B3LYP-D4/C-PCM with no outer waters predicts that aqueous [Ce(NH3)(OH)(H2O)6]²⁺ (distorted square antiprismatic, doublet) has a Ce–N(NH3) distance of 2.665 Å, a Ce–O(hydroxo) bond length of 2.190 Å, a minimum Ce–O(H2O) bond distance of 2.598 Å and a length of the longest cerium–water bond of 2.739 Å.